First-principles data

DFT-HSE06 run on diamond cubic Si (Fd-3m), interstitial Zn, in its lowest form at each charge finished: relaxation volume in charge state 0 = 10.3 Å3, dE_f/dε for biaxial strain in the (001) plane, tension positive, q = 0 = -79 meV/%, formation energy change per unit tensile strain under [110] uniaxial stress, defect charge 0 = -37 meV/%
scalar-relativistic MP2 run on isolated neutral Ca–Nb diatomic system, lowest state identified, spin-unrestricted SCF (remark: less sure, as one determinant describes the pair poorly; unlike r2SCAN's) finished: number of unpaired electrons (nα − nβ) at r = 2 Å = 1
DFT-r2SCAN run on amorphous oxide with a metal composition of In:Ga:Zn = 2:2:1, Ga atom (with a share of the trapped electrons; neighbours O at 1.87, 1.89 and 1.90 Å; nearest metal In at 2.57 Å; 3.64 Å from the defect) at interstitial H (charge -1; as a hydroxyl; nearest metals Ga at 2.3 Å, In at 2.7 Å, Ga at 2.9 Å, In at 2.9 Å and Ga at 2.9 Å) (remark: a learned potential made the glass; metals trap two of the electrons, and in HSE06 such forms are almost never as stable as charge +1) finished: change in atomic-sphere s occupancy Δns (same atom, with the defect minus without) = 0.12
r²SCAN-D4//ωB97X-D3(BJ) run on gas-phase dissociative ionization e⁻ + AlCl2(NMe2) → AlCl2 + NMe2⁺ + 2 e⁻ (remark: not checked against measurements; a ground state's spin is unsure; the ion is taken intact, though it has a lower isomer) finished: thermochemical threshold Eth(0 K) = 12.30 eV
DFT-r2SCAN run on full-Heusler Ni2ZrGa, cell and coordinates from the r²SCAN meta-GGA (remark: the lattice has imaginary phonons at 295 K in one or more functionals) finished: ballistic conductance per unit area across the (001) plane = 0.692 ×10¹⁵ S/m², ballistic conductance per unit area across the (110) plane = 0.742 ×10¹⁵ S/m², ballistic conductance per unit area across the (111) plane = 0.796 ×10¹⁵ S/m²
PBE0-D3(BJ)//ωB97X-D3(BJ) run on the gas-phase dissociative ionization e⁻ + BMe2(NEtMe) → BMe(NEtMe)⁺ + CH3 + 2 e⁻ (remark: not checked against measurements) finished: thermochemical threshold Eth(0 K) = 9.80 eV
r²SCAN + defect scattering theory run on Al6Re intermetallic (#63) (remark: not checked against measurements; this defect holds the excess only below a site fraction of about 3e-08 at 400 °C; only the initial slope, as a whole at.% may add far less) finished: residual resistivity per at.% excess Al in the dilute limit, with Re vacancies as the compensating defect = 101 uOhm cm
PBEsol ΔSCF on r²SCAN+rVV10 geometries run on bare RuAl(110), surface Ru atom (bonded to 6 Al and 4 Ru, and to N and Hf of the adsorbate; 0.2 Å above the adsorbate-free surface's top heavy atom) beside intact adsorbed HfCp(NMe2)3, coverage 1.00 per nm² (remark: its lab check passed, but had no case like this; partly dissociated, with a bond stretched by over 18%; at best metastable, as a reacted form is lower) finished: Ru 3d5/2 relative binding energy (substrate line set to zero) = 0.28 eV
rev-vdW-DF2 run on CH3CHC(O)CCHCHC* on Ir(111) (remark: this method missed its lab check) finished: E_form (ref. CH4(g), H2O(g), H2(g)) = 6.68 eV
harmonic transition-state theory on r²SCAN+rVV10//rev-vdW-DF2 run on the reaction CHNH2* → NH2* + CH* on Ni/Si-terminated NiSi(111) (remark: the same calculation in rev-vdW-DF2 missed its lab check on barriers) finished: log10 kf(200 °C) in s⁻¹ = 6.5, log10 kf(300 °C) in s⁻¹ = 7.7, log10 kf(400 °C) in s⁻¹ = 8.6, log10 of the reverse rate constant in s⁻¹ at 300 °C, per site at unit coverages = -0.1
RPA@PBEsol//r²SCAN+rVV10 run on RuCp2 adsorbed on hydroxylated monoclinic HfO2(001), with 7.6 bridging OH per nm², intact molecule, surface coverage 0.95 nm^-2 (remark: not checked against measurements) finished: E_slab+ads − E_slab − E_ads,free = -0.52 eV
PBE0-D3(BJ)//ωB97X-D3(BJ) run on gas-phase ion-pair formation e⁻ + NbF4(NHMe) → NbF4⁻ + NHMe⁺ (rearranged) + e⁻ (remark: not checked against measurements) finished: thermochemical threshold Eth(0 K) = 7.93 eV
r²SCAN-D4//ωB97X-D3(BJ) run on process P(O)H(g) + e⁻ → PO(g) + H⁺(g) + 2e⁻ (remark: not checked against measurements) finished: thermochemical threshold Eth(0 K) = 16.30 eV
RPA@PBEsol//r²SCAN+rVV10 run on NH3 adsorbed on graphite(0001), intact molecule, surface coverage 0.77 nm^-2 finished: E_slab+ads − E_slab − E_ads,free = -0.09 eV
rev-vdW-DF2 run on adsorbed C2H4 on Al/Ni-terminated NiAl(110) (remark: this method missed its lab check) finished: chemisorption or physisorption energy (negative if bound) = -0.49 eV, formation energy referenced to gas-phase CH4 and H2 = 1.86 eV
ωB97X-D3(BJ) run on gaseous SiMe3(NHtBu)⁺, doublet, cation of: (tert-butylamino)trimethylsilane finished: ZPE = 6.821 eV
DFT-r2SCAN run on amorphous In-Ga oxide (In:Ga = 3:1), O atom (bonded to 2 In and 1 Ga; to 3 In and 1 Ga without the defect; 2.74 Å from the defect) at an O vacancy holding one H (charge +1; as H on metal; the missing O was bonded to 3 In and 1 Ga; nearest metals Ga at 1.7 Å, In at 2.2 Å, In at 2.5 Å, Ga at 3.3 Å and In at 3.4 Å) (remark: not checked against measurements; a learned potential made the glass; without the cell's charged background, about 0.2 eV higher per unit of positive charge; with the core hole its sign may differ) finished: initial-state O 1s core-level shift (CLS) from the mean O binding energy in the defect-free film = 0.36 eV, defect-induced initial-state shift in the O 1s binding energy of the same atom = 0.08 eV
DFT-PBEsol run on zirconium trialuminide (#221), complex of one Zr atom on an Al site and one Al vacancy (remark: the same calculation in r2SCAN missed its lab check on diffusion in compounds) finished: E_f,eff (300 °C, stoichiometric composition) = 1.62 eV
HSE06-D3//r²SCAN+rVV10 run on AlMe3 adsorbed on fluorinated β-Ga2O3(010), with 2.9 terminal F and 8.7 bridging F per nm², coverage 0.73 per nm², reacted: split into AlC2H6 (on F) and CH3 (on Ga), 1 Al-C bond opened (remark: not checked against measurements; counts from the monomer, though the vapour can be largely dimers; the surface is metastable, as it has a lower form; other products may be lower) finished: reactive adsorption energy from the gas (negative if exothermic) = -3.55 eV
r²SCAN+rVV10 run on a-TiO2 slab with 4.1 surface OH per nm², reaction [C4H12NSi]* + Ru(tmm)(CO)3 → [C4H12NSi]Ru(tmm)(CO)2* + CO (Ru(tmm)(CO)3 = tricarbonyl(trimethylenemethane)ruthenium) at a full inhibitor layer of bis(dimethylamino)dimethylsilane (bound by SiMe2(NMe2)2 + H* → SiC4H12N* + C2H7N; 2.0 per nm²), 1.46 nm² surface unit cell (remark: not checked against measurements; an unconfirmed saddle; one patch of a glass that a learned potential made) finished: transition-state energy relative to the separated reactants = 1.30 eV, energy barrier with respect to the adsorbed state = 1.92 eV
r²SCAN+rVV10 run on Li and Si co-doped wurtzite AlN (4.17% and 8.33% of cation sites, respectively), 0 GPa, Al42Si4Li2N48 quasirandom supercell, single configuration finished: ρ = 3.252 g cm⁻³, effective frequency of polar phonons polarized perpendicular to c = 673 1/cm, effective polar phonon frequency along c = 616 1/cm
DFT-HSE06 run on α-GeSe (Pnma), Ni on Ge's site (remark: this method missed its lab check) finished: upper limit of the stable charge-state range = 0.00 e, lower end of the stable charge-state range = -1 e
HSE06 on r²SCAN geometries run on low-density amorphous InGaZnO4 (4.75 g/cm³), Zn atom (bonded to 4 O; to 3 O without the defect; 2.55 Å from the defect) at interstitial H (charge -1; as a hydroxyl; nearest metals Ga at 2.4 Å, Zn at 2.6 Å, In at 2.8 Å, Zn at 3.3 Å and Zn at 3.4 Å) (remark: such values missed their lab check; a learned potential made the glass; metals trap two of the electrons, and in HSE06 such forms are almost never as stable as charge +1; includes a lasting rearrangement of the glass) finished: ⁶⁷Zn C_Q = -41.5 MHz
transition-state theory on optB88-vdW//r²SCAN+rVV10 run on bare W(110), reaction EtI → C2H4* + I* + H* (in which further bonds part too; EtI = iodoethane), 1.13 nm² cell, gas at 10 Pa (remark: r2SCAN+rVV10 missed its lab check on sticking probabilities; a structure isn't fully relaxed; other bonds change too) finished: log10 kr (reverse reaction, kr in s⁻¹) at 250 °C = -12.3